DFT results

* B6NP4As in P3m1, at 10 GPa: HSE06 calculated band gap 1.1 eV
* ordered GeTe0.2Se0.8 in C2/m, no. 12, under an applied pressure of 3 GPa: SOGGA (remark: doubtful: the gap is so narrow that the bands may be crossed or inverted) calculated band gap 0.1 eV
* MnCo3 in P63/mmc, on the lattice of WCo3: HISS calculated band gap 0.0 eV
* ZrPt6Ag in P4/mmm, no. 123, under biaxial strain of -1.2% in the (001) plane: PBEsol calculated band gap 0.0 eV
* PtTi4Al5 in P4/m, no. 83, uniaxially strained by +2.4% along [001]: LAK calculated band gap 0.0 eV
* perovskite KZnF3 in Pm-3m, +2.4% biaxial strain in the (110) plane, other dimensions held: GW (G0W0 from PBE) calculated band gap 7.3 eV
* Zr2CoPd3Ge3 in Amm2, no. 38: HSE06 calculated band gap 0.0 eV
* Hf2Co3Ge in P63/mmc, no. 194: HISS calculated band gap 0.0 eV
* Cu4Cd2HfSnS8 in Amm2, no. 38, uniaxially strained by -1.6% along [100]: HSE06 calculated band gap 1.8 eV
* GaBN2 in P3m1, no. 156, under biaxial strain of -1% in the (0001) plane: QSGW calculated band gap 5.5 eV
* LaW2SiGeC in P4mm, no. 99, cell parameters taken from LaCr2SiGeC: WC calculated band gap 0.0 eV
* C2H8N2 in P21/c: LDA calculated band gap 4.0 eV
* MgZrRhIn in F-43m, no. 216: HSE06 calculated band gap 0.8 eV
* Pb7Se3Te4 in R-3m, no. 166, uniaxial [0001] strain of +1.6%, laterally clamped: HSE06 calculated band gap 1.0 eV
* CsGaCl3 in Pm-3m, no. 221, initial structure: P1: PBEsol calculated band gap 0.0 eV
* Sc2Ni2S7 in Fd-3m: HSE06 calculated band gap 0.0 eV
* Li2CdTe2 in P21/m: HSE06 calculated band gap 1.4 eV
* MnCo4Pd in P3m1: SCAN+rVV10 calculated band gap 0.0 eV
* ordered Mg0.5Cd0.5S0.75Se0.25 in P4/mmm, no. 123: HSE06 calculated band gap 0.9 eV
* Ti2NbCo6Ni3 in R3m, no. 160, under biaxial strain of +1% in the (11-20) plane: LDA calculated band gap 0.0 eV
* HgInSbSe in R3m: HSE06 calculated band gap 0.0 eV
* Ti3FeAl4 in P4/mmm, no. 123, cell parameters taken from Mn3FeAl4: r²SCAN calculated band gap 0.0 eV
* Ti4Ru2NiAl9 in P4mm, no. 99: vdW-DF-C09 calculated band gap 0.0 eV
* SrS3 in Aea2, no. 41, under biaxial strain of -1.2% in the (001) plane: HSE06 calculated band gap 2.2 eV
* Fe2B in I4/mcm, no. 140, under biaxial strain of +1.2% in the (001) plane: PBEsol+DMFT calculated band gap 0.0 eV; vs experiment: unstrained Fe2B (I4/mcm): band gap 0 eV (a metal, no gap)
* In7PAs4Sb2 in R3m, no. 160: B3LYP calculated band gap 0.0 eV
* ordered Rb0.5K0.5ClF6 in R-3, no. 148, under biaxial strain of +2% in the (11-20) plane: HSE06 calculated band gap 4.6 eV
* Mg3Y4Ag in P4/mmm, no. 123, under biaxial strain of -1.5% in the (110) plane: HSE06 calculated band gap 0.0 eV
* rhombohedral Sb2Se3: vdW-DF-cx calculated band gap 0.0 eV; vs experiment: Sb2Se3 (phase not stated): band gap 1.2 eV (direct, approximate)
* PNO2Cl6 in C2/m: HSE06+D3(BJ) calculated band gap 2.1 eV
* ordered W1.5Mo1.5Ni in P4mm, no. 99, shear strain of +3% between the [001] and [110] directions: HSE12+SOC calculated band gap 0.0 eV
* PbCu3InS4 in Ama2, no. 40: PBEsol calculated band gap 0.7 eV